breakdown of Rh(CH₂CHCH₂)(CO) already adsorbed on rhodium (211) into Rh(CH₂CHCH₂)* and CO* was studied in r²SCAN+rVV10//rev-vdW-DF2 (remark: the same calculation in rev-vdW-DF2 missed its lab check; the saddle is mainly another motion than the bond's breaking; the slab's lower magnetic state isn't used), where its ETS − EIS, with the adsorbed reactant as initial state equals 0.40 eV.
Si-Si bond cleavage in SiH(OSiH₃)(SiH₃)-SiH₃ (a cluster model of the native oxide on silicon) by OH⁻ in aqueous solution (3 further explicit waters, etchant at 1 mol/L, associative path) was studied in DLPNO-CCSD(T)/CBS//B3LYP-D4 plus ωB97M-V/SMD solvation (remark: this method missed its lab check; in ωB97M-V/SMD it lies below a neighboring minimum, so is no barrier from that side), where its first transition-state free energy with respect to infinitely separated reactants (silicon–oxygen bond formation and hydrogen transfer, 25 °C) equals 41.7 kJ mol⁻¹.
The band of the wag of GeH2 bonded to Ge (one mode per cell) at the reacting site after the step Ge2H6(g) → Ge2H5* + H* (at neighbouring atoms of two dimers in one row (bare Si and bare Si)) on silicon (001) (clean, 2x1 reconstruction) (2.4 nm² cell) was studied in rev-vdW-DF2 (remark: the product may have lower forms), where its harmonic frequency equals 473 cm-1.
Within r²SCAN+rVV10, a freestanding anatase-phase (I41/amd) TiO₂ nanosheet with (101) faces and 2 cation layers (bare) (remark: not checked against measurements) is found to have a mean cation–O bond length for 2-coordinate O at the surface of 1.82 Å, an average Bader charge of 2-fold coordinated surface O of -1.02 e, a mean cation–O bond length for 3-coordinate O at the surface of 1.96 Å and an average Bader charge of 3-fold coordinated surface O of -1.21 e.